At the DFT-PBE level, tetragonal LiBeN [P4/nmm] shows a K0 of 125 GPa.
At the DFT-r2SCAN level, Ca4Bi2O [I4/mmm] shows a K0 of 49 GPa.
At the DFT-r2SCAN level, CoH [Fm-3m] shows a K0 of 167 GPa.
According to DFT-PBE, orthorhombic NiSO₄ [Cmcm] has a K0 of 79 GPa.
According to r2SCAN+rVV10, cubic SrIn₂O₄ [Fd3̄m] has a K0 of 132 GPa.
At the DFT-PBE level, delafossite AgCoO2 [R-3m] shows a K0 of 161 GPa.
According to DFT-r2SCAN, VIr5P [P4/mmm] has a K0 of 319 GPa.
At the r2SCAN+rVV10 level, rutile TiO2 [P42/mnm] shows a K0 of 241 GPa. Measurements on TiO2 (P42/mnm) find a bulk modulus of 206 GPa (rutile).
According to DFT-r2SCAN, K2Ba2W3O12 [P1] has a K0 of 26 GPa.
At the r2SCAN+rVV10 level, orthorhombic TlNO₃ [Pnma] shows a K0 of 27 GPa.
According to DFT-r2SCAN, orthorhombic Ba₂BiInS₅ [Cmc2₁] has a K0 of 43 GPa.
According to DFT-r2SCAN, Ti3Sn [Cmcm] (no spin) has a K0 of 123 GPa.
At the DFT-r2SCAN level, tetragonal Gd₂IrAu₃Ga₄ [P4̄m2] shows a K0 of 118 GPa.
According to DFT-r2SCAN, orthorhombic Cr₂MnSi₆ [Fmmm] has a K0 of 207 GPa.
According to DFT-r2SCAN, Gd4AuBi3 [Pm-3m] has a K0 of 58 GPa.
According to DFT-r2SCAN, tetragonal LiMgBN₂ [I4̄m2] has a K0 of 86 GPa.
According to r2SCAN+rVV10, orthorhombic RbIBr₂ [Pnma] has a K0 of 14 GPa.
According to DFT-r2SCAN, LaYBi [I4/mmm] has a K0 of 52 GPa.
At the DFT-r2SCAN level, cubic LuRu₂ [Fd3̄m] shows a K0 of 190 GPa.
According to r2SCAN+rVV10, hexagonal RbScO₂ [P6₃/mmc] has a K0 of 110 GPa.
At the DFT-r2SCAN level, cubic Cs₂HfZrTe₆ [Fm3̄m] shows a K0 of 43 GPa.
According to DFT-r2SCAN, tetragonal ZnTa₂O₆ [P4₂/mnm] has a K0 of 207 GPa.
According to r2SCAN+U, orthorhombic Ba₂VSi₂O₇Te [Pba2] has a K0 of 94 GPa.
At the DFT-PBE level, tetragonal CaSi₂ [I4₁/amd] shows a K0 of 60 GPa.